DFT results

When AgAsEu4 (No. 65) is calculated with rVV10, the lowest optical phonon at the zone centre (negative if imaginary) is 54.02 cm⁻¹.
We ran DFT (PBEsol) on hawleyite (CdS) (+2.4% strain along [111], no Poisson relaxation) and found that its lowest optical phonon at the zone centre (negative if imaginary) is 221.6 cm⁻¹.
We ran optB86b-vdW on GaHf2In (No. 123) and found that its lowest optical phonon at the zone centre (negative if imaginary) is 77.19 cm⁻¹.
We ran DFT (PBEsol) on AuNb4 (No. 12) and found that its lowest optical phonon at the zone centre (negative if imaginary) is 59.30 cm⁻¹.